According to DFT-r2SCAN, intermetallic CoCu₂In₂ (P3m1) (at a pressure of 4 GPa) (remark: doubtful; without LO-TO splitting) has a highest Γ-point phonon frequency of 227 cm^-1.
According to GFN1-xTB (tight binding), intermetallic PdAg₈ (I4/mmm) (remark: without LO-TO splitting) has a highest Γ-point phonon frequency of 151 cm^-1.
At the DFT-HSE06 level, the palladium silicide PdSi (Pm-3m) (remark: without LO-TO splitting) shows a highest Γ-point phonon frequency of 149 cm^-1.
According to DFT-PBEsol, corundum V2O3 (R-3c) (-3% biaxial strain in the (10-10) plane) (remark: without LO-TO splitting) has a highest Γ-point phonon frequency of 667 cm^-1.
According to WC, LaNiO2 (P4/mmm) (-3% biaxial strain in the (100) plane) (remark: without LO-TO splitting) has a highest Γ-point phonon frequency of 667 cm^-1.
According to PET-OMat-S (machine-learned potential), ordered CdPbP₁.₅Sb₀.₅ (C2) (remark: without LO-TO splitting) has a highest Γ-point phonon frequency of 271 cm^-1.
At the DFT-PBEsol level, SnGePb (P3m1) (remark: without LO-TO splitting) shows a highest Γ-point phonon frequency of 208 cm^-1.
At the optB88-vdW level, NbSe2Cl2 (C2/m) (remark: without LO-TO splitting) shows a highest Γ-point phonon frequency of 334 cm^-1.
At the DFT-PBEsol level, SnHg4S2Te3 (Cm) (remark: without LO-TO splitting) shows a highest Γ-point phonon frequency of 292 cm^-1.
At the DFT-r2SCAN level, the calcium tin titanium oxide CaSnTi₂O₆ (Amm2) (remark: without LO-TO splitting) shows a highest Γ-point phonon frequency of 835 cm^-1.
At the DFT-PBEsol level, the lanthanum yttrium palladium oxide LaY₃Pd₄O₁₀ (Pm) (biaxially strained by +2.4% in the (001) plane, cell otherwise fixed) (remark: without LO-TO splitting) shows a highest Γ-point phonon frequency of 561 cm^-1.
At the EAM (force field) level, intermetallic Ti₃Ni₂Ag₃ (P-62m) (remark: without LO-TO splitting) shows a highest Γ-point phonon frequency of 278 cm^-1.